First-principles data

the (112)[1-10] symmetric tilt grain boundary in rutile TiO2 was studied in r²SCAN (remark: not checked against measurements; may depend on the cell's size; the cut leaves faces that lie above the crystal's plain ones), where its work of separation, W$_{sep}$ equals 2.42 J m-2.
Within r2SCAN+rVV10 on rescaled rev-vdW-DF2 geometries, bromine replacing one silicon atom 2.3 Å beneath the tetragonal MoSi$_{2}$(110) surface terminated by molybdenum and silicon (remark: the same calculation in rev-vdW-DF2 missed its lab check on pure metals) is found to have a reaction energy for substituting Br for Si, consuming HBr(g) and yielding ½ H$_{2}$(g) and Si(s) of 4.16 eV and an impurity segregation energy, E(this site) − E(same site type 4.5 Å deep) of -0.28 eV.
Lanthanum incorporated on the gallium sublattice in ZnInGaO$_{4}$ (indium gallium zinc oxide) (R3m, no. 160) (ordered model, q = 0, defect density 1e20 cm⁻³, orientational average) was studied in r2SCAN + T-matrix and Boltzmann transport (remark: this method missed its lab check; the real, disordered material conducts heat much less well), where its lattice thermal conductivity at 300 K with defect scattering from the mass difference only equals 23.2 W/mK and its κ$_{L}$ (300 K, defect IFC perturbation only) equals 19.8 W/mK.
Within HSE, Li adatom on a freestanding InSe monolayer (remark: a shallow level, mostly set by the cell's size; depends on the cell's size; such values missed their lab check) is found to have a (+/0) CTL above the VBM of 1.89 eV, a (+/0) CTL below the CBM of 0.38 eV and a (+1/0) charge transition level relative to the vacuum level of -4.54 eV.
Within r2SCAN+rVV10//rev-vdW-DF2, the reaction Ru(C6H6)(chd)* → Ru(chd)* + C6H6* on Ru(0001) precovered with 3.8 NH per nm² (1.59 nm² cell, chd: 1,3-cyclohexadiene) (remark: the same calculation in rev-vdW-DF2 missed its lab check on clean surfaces' barriers; the path may rise further; any barrier to entering the layer is left out; only an estimate, as no saddle converged) is found to have a transition-state energy relative to the gas-phase reactant of -0.47 eV.
Within ωB97M-V//r2SCAN+rVV10, the reaction O-H* + SiMe3(NMe2) → O-SiMe3* + HNMe2 (first ligand exchange) on amorphous Al$_{2}$O$_{3}$ with 7.2×10¹⁴ OH/cm² (surface supercell of 1.11 nm²) (remark: r2SCAN+rVV10 missed its lab check on barriers; one patch of a glass that a learned potential made; the barrier may be largely the molecule's release from another site; the saddle may be that of another motion) is found to have an activation energy from the adsorbed state of 0.86 eV, an apparent activation energy (TS relative to the separated reactants) of -0.43 eV, a reverse barrier height with respect to the products in their adsorbed state of 1.27 eV and an overall reaction barrier, maximum energy rise from any state to a subsequent state, including product desorption of 0.91 eV.
solid C8H12Si (SMILES C=C[Si](C=C)(C=C)C=C) (molecular crystal, space group Pbca, 8 formula units per primitive cell) was studied in PBE0-D4//rev-vdW-DF2 (remark: the same calculation in rev-vdW-DF2 missed its lab check on differences between like compounds), where its E$_{sub}$ (no ZPE or thermal corrections) equals 65.2 kJ/mol, its sublimation enthalpy ΔH$_{sub}$ at 298 K equals 60.6 kJ/mol and its D4 dispersion correction to the static sublimation energy equals 71.3 kJ/mol.
Within B2GP-PLYP-D3(BJ)//ωB97X-D3(BJ), the dissociative attachment of a free electron to SiFBr$_{2}$I (gas phase, products SiFBr$_{2}$⁻ and I) (remark: not checked against measurements) is found to have a thermodynamic threshold energy at 0 K of 0.18 eV.
Within HSE06 on r2SCAN geometries, an O atom (bonded to 4 In at 2.11 to 2.28 Å) in amorphous oxide with a metal composition of In:Ga:Zn = 2:2:1 (defect-free, melt-quenched sample 2) (remark: such values missed their lab check; a learned potential made the glass) is found to have a ¹⁷O quadrupolar coupling constant C_Q of 1.91 MHz.
the reaction Al(CH2CHCH2)(N(CH3)2)2* → Al(CH2CHCH2)(N(CH3)2)* + N(CH3)2* on Al/Ir-terminated IrAl(110) was studied in harmonic transition-state theory on r2SCAN+rVV10//rev-vdW-DF2 (remark: the same calculation in rev-vdW-DF2 missed its lab check on barriers), where its log10 of the forward rate constant in s⁻¹ at 200 °C equals 3.3, its log10 of the forward rate constant in s⁻¹ at 300 °C equals 5.1, its log10 of the forward rate constant in s⁻¹ at 400 °C equals 6.4, its log10 of the reverse rate constant in s⁻¹ at 300 °C, per site at unit coverages equals 5.7 and its log10 of the probability of reaction per surface impingement from the gas at 300 °C equals 0.0.
Within PBE0-D3(BJ)//ωB97X-D3(BJ), the gas-phase ion-pair formation e⁻ + LaH(vinyl)2 → La(vinyl)2⁺ + H⁻ + e⁻ (remark: not checked against measurements) is found to have a thermodynamic threshold energy at 0 K of 7.06 eV.
Hydrogen in an interstitial position adjacent to phosphorus incorporated on the silicon sublattice in β-silicon nitride (total magnetic moment 0 μB for q = +2 and 1 μB for q = +1, metastable configuration at q = +2) was studied in DD-r2SCAN (remark: a lower electronic state was found; it has rearranged away from the named sites; one charge is never the lowest (negative U); the pair isn't bound at some charges; such values missed their lab check), where its relaxation energy in charge state +2, from the equilibrium geometry of charge state +1 equals 4.63 eV.